First-principles data

Ta3Mo4 (space group I4/mmm); EAM (force field); bulk modulus 225 GPa
orthorhombic CaAl4 (space group Fmmm, #69); PBEsol; bulk modulus 59 GPa
monoclinic Ca3PdCu (space group P21/m, #11); PBEsol; bulk modulus 38 GPa
cubic Ca2Rh6B (space group Fm-3m, #225); PET-OMAD-S (machine-learned potential); bulk modulus 168 GPa
tetragonal SrMg4 (space group I4/m, #87); PET-OMAD-S (machine-learned potential); bulk modulus 25 GPa
V3Ir5 (space group Amm2); PBEsol; bulk modulus 326 GPa
hexagonal ordered Ta0.75Nb0.25Zn3 (space group P-6m2, #187); PBEsol; bulk modulus 119 GPa
hexagonal BaSrAg8Zn2 (space group P-6m2, #187); HSE06; bulk modulus 56 GPa
tetragonal Mg2Y3ScPd6 (space group I4mm, #107); MACE-MPA-0 (machine-learned potential); bulk modulus 88 GPa
CdHg3Se2Te2 (space group R3m); MACE-MPA-0 (machine-learned potential); bulk modulus 38 GPa
monoclinic CoNiCu2 (space group C2/m, #12); PET-OMat-S (machine-learned potential); bulk modulus 168 GPa
hexagonal Nb2CrFe3 (space group P63/mmc, #194); PBEsol; bulk modulus 248 GPa
cubic ZrRhAs (space group F-43m, #216); r2SCAN; bulk modulus 160 GPa
W6Nb5MoPt4 (space group I-42m); PET-OMAD-S (machine-learned potential) (remark: doubtful: it relaxed to a cell whose proportions differ from the given one's by over 8%); bulk modulus 252 GPa
Cs2Li3At5 (space group C2/m); PET-MAD-S 1.6 (machine-learned potential) (remark: doubtful: it relaxed to a cell whose proportions differ from the given one's by over 8%); bulk modulus 9 GPa
monoclinic Cu3AgCd2Ge2S4Se4 (space group C2, #5); PET-OMat-S (machine-learned potential); bulk modulus 58 GPa
triclinic RbCdSbBr5Cl (space group P1, #1); PET-OMat-S (machine-learned potential); bulk modulus 11 GPa
KSO4 (space group P-1); r2SCAN; bulk modulus 23 GPa
tetragonal ordered Sc0.5Al0.5N (space group P-4m2, #115); optB86b-vdW; bulk modulus 166 GPa
monoclinic Sc6Co3AsP2 (space group C2, #5); SevenNet-0 (machine-learned potential); bulk modulus 97 GPa
tetragonal ordered PbS0.8Se0.2 (space group I4/m, #87); PET-MAD-S 1.6 (machine-learned potential); bulk modulus 55 GPa
monoclinic Ir2NiGe4 (space group C2/m, #12); MACE-MPA-0 (machine-learned potential); bulk modulus 101 GPa
trigonal Ba3Sc2ZrO9 (space group P-3m1, #164); MACE-MPA-0 (machine-learned potential); bulk modulus 122 GPa
hexagonal ordered Hf0.5Zr0.5N (space group P63/mmc, #194); PET-OMat-S (machine-learned potential); bulk modulus 237 GPa